Calculated properties

Calculations on the tetragonal CdO (100) surface [I4/m, No. 87] (d_slab = 9.0 Å) with vdW-DF3-opt2 (remark: doubtful: it includes the strain energy of another functional's geometry) yield a γ_surf of 0.48 J m⁻². In the lab, CdO (Fm-3m) shows a mean surface energy of 0.5 J/m² (rough surface enthalpy from heat of dissolution of powder, heat of solution calorimetry).

With MS-PBEl, we obtain for the tetragonal In3GaP4 (100) surface [I-42m, No. 121] (d_slab = 11.5 Å) (remark: doubtful: it includes the strain energy of another functional's geometry) a γ_surf of 0.90 J m⁻².

Calculations on the orthorhombic HfTi2N2 (010) surface [Immm, No. 71] (d_slab = 6.1 Å) with r²SCAN yield a γ_surf of 1.94 J m⁻².

Calculations on the rhombohedral ScRh4Ga3 (10-10) surface [R-3m, No. 166] (d_slab = 6.2 Å) with HSE (remark: doubtful: it includes the strain energy of another functional's geometry) yield a γ_surf of 1.93 J m⁻².

With MACE-MPA-0 (machine-learned potential), we obtain for the tetragonal RuNbO4 (100) surface [P-42_1m, No. 113] (d_slab = 7.2 Å) a γ_surf of 1.01 J m⁻².

With GGA-PBEsol, we obtain for the (001) surface of SrPt4Ga2 [P42/mnm] (8.0 Å film) a γ_surf of 1.59 J m⁻².

With r²SCAN, we obtain for the (100) surface of ScZr2Fe [Pnma] (9.4 Å film) a γ_surf of 1.77 J m⁻².

With HSE12, we obtain for the rhombohedral MgSc2Hf (10-10) surface [R-3m, No. 166] (d_slab = 5.5 Å) (remark: doubtful: it includes the strain energy of another functional's geometry) a γ_surf of 1.35 J m⁻².

Calculations on the (101) surface of PdZnIn4 [P4/mmm] (7.4 Å film) with HSE (remark: doubtful: it includes the strain energy of another functional's geometry) yield a γ_surf of 0.66 J m⁻².

Calculations on the triclinic Au13Cu2 (110) surface [P-1, No. 2] (d_slab = 7.9 Å) with r²SCAN+SOC (remark: doubtful: it includes the strain energy of another functional's geometry) yield a γ_surf of 1.15 J m⁻².

Calculations on the hexagonal TiNiGa (10-10) surface [P-62m, No. 189] (d_slab = 5.8 Å) with GGA-PBEsol yield a γ_surf of 2.44 J m⁻².

Calculations on the (010) surface of Tl5BiSe4 [C2/m] (8.6 Å film) with GGA-PBEsol yield a γ_surf of 0.31 J m⁻².

Calculations on the (100) surface of Sc2MnRh3 [Cmmm] (8.7 Å film) with GGA-PBEsol yield a γ_surf of 2.00 J m⁻².

With r²SCAN, we obtain for the trigonal Y2ScN3 (11-20) surface [P-3m1, No. 164] (d_slab = 10.0 Å) a γ_surf of 2.31 J m⁻².

With DFT-LDA, we obtain for the tetragonal MnFe2CoPt2 (110) surface [P4mm, No. 99] (d_slab = 5.6 Å) (remark: doubtful: it includes the strain energy of another functional's geometry) a γ_surf of 3.21 J m⁻².

Calculations on the rhombohedral NiAgCu2 (11-20) surface [R-3m, No. 166] (d_slab = 3.9 Å) with r²SCAN yield a γ_surf of 1.52 J m⁻².

With PET-MAD-S 1.6 (machine-learned potential), we obtain for the rhombohedral ScHfP2 (10-10) surface [R-3m, No. 166] (d_slab = 5.3 Å) a γ_surf of 2.02 J m⁻².

Calculations on the hexagonal Co2Sn3 (0001) surface [P6_3/mmc, No. 194] (d_slab = 12.6 Å) with OFR2 (remark: doubtful: it includes the strain energy of another functional's geometry) yield a γ_surf of 0.85 J m⁻².

With PET-OMAD-S (machine-learned potential), we obtain for the (10-11) surface of AgCu2Al4 [R-3m] (12.0 Å film) a γ_surf of 1.15 J m⁻².

Calculations on the (100) surface of Fe7Co [I4/mmm] (5.9 Å film) with MACE-MPA-0 (machine-learned potential) yield a γ_surf of 2.46 J m⁻².

Calculations on the tetragonal FePt5 (101) surface [P4/mmm, No. 123] (d_slab = 8.0 Å) with TM (remark: doubtful: it includes the strain energy of another functional's geometry) yield a γ_surf of 2.45 J m⁻².

Calculations on the cubic ZrAu2Ga (110) surface [Fm-3m, No. 225] (d_slab = 9.3 Å) with r²SCAN yield a γ_surf of 1.12 J m⁻².

Calculations on the (010) surface of LiMnF4 [P21/c] (11.6 Å film) with GGA-PBEsol yield a γ_surf of 0.34 J m⁻².

Calculations on the tetragonal Au5Sn4 (001) surface [I4/m, No. 87] (d_slab = 8.1 Å) with r²SCAN yield a γ_surf of 0.50 J m⁻².

With HSE, we obtain for the monoclinic MgBi2 (100) surface [C2/m, No. 12] (d_slab = 10.2 Å) (remark: doubtful: it includes the strain energy of another functional's geometry) a γ_surf of 0.34 J m⁻².

With GGA-PBEsol, we obtain for the tetragonal ZrTaC2 (100) surface [P4/nmm, No. 129] (d_slab = 8.0 Å) a γ_surf of 3.43 J m⁻².

With HISS, we obtain for the cubic TiRu2Si (110) surface [Fm-3m, No. 225] (d_slab = 6.3 Å) (remark: doubtful: it includes the strain energy of another functional's geometry) a γ_surf of 3.20 J m⁻².

Calculations on the tetragonal RhPt4Al5 (101) surface [P4/m, No. 83] (d_slab = 5.6 Å) with HSE (remark: doubtful: it includes the strain energy of another functional's geometry) yield a γ_surf of 1.60 J m⁻².

With PET-MAD-S 1.6 (machine-learned potential), we obtain for the (110) surface of Mg3PtPd [Cmcm] (8.8 Å film) a γ_surf of 1.25 J m⁻².

Calculations on the (100) surface of LaTaGe [P4/nmm] (8.1 Å film) with HSEsol (remark: doubtful: it includes the strain energy of another functional's geometry) yield a γ_surf of 1.67 J m⁻².

Calculations on the (101) surface of Sc2Cu2Bi [P4/mbm] (10.0 Å film) with vdW-DF3-opt2 (remark: doubtful: it includes the strain energy of another functional's geometry) yield a γ_surf of 1.36 J m⁻².

Calculations on the (110) surface of ErCu2In [Fm-3m] (9.2 Å film) with MACE-MPA-0 (machine-learned potential) yield a γ_surf of 1.09 J m⁻².